Q: What does LDA on r²SCAN+rVV10 geometries give for an MFM capacitor at V = 0 (film: Pca21 Hf₀.₅Zr₀.₅O₂ (111), both electrodes: Ru (0001)) (6 cation planes thick, ordered alloy, hcp Ru strained to fit the film, abrupt single-domain model, polarization counted from cubic fluorite, with La in place of all the outermost cations and 1/2 O removed for each outermost cation at its top interface, at the top electrode) (remark: the same calculation in r2SCAN+rVV10 missed its lab check; includes any change in the interface's bonding)?
A: The Φ_n(P away from electrode) − Φ_n(P toward electrode) is 0.25 eV.